## a-In–Ga–Zn–O with cation ratio In:Ga:Zn = 10:1:1, O atom (bonded to 3 In and 1 Ga; to 2 In and 1 Ga without the defect; 1.96 Å from the defect) at interstitial H (charge -1; as a hydroxyl; nearest metals In at 2.4 Å, In at 2.5 Å, In at 2.5 Å, In at 2.6 Å and In at 3.1 Å)
DFT (r2SCAN) results
remark: such values missed their lab check; a learned potential made the glass; it may ionize in a larger cell; metals trap two of the electrons, and in HSE06 such forms are almost never as stable as charge +1; includes a lasting rearrangement of the glass
¹⁷O NMR quadrupolar coupling parameter C_Q: -1.74 MHz
η$_{Q}$: 0.44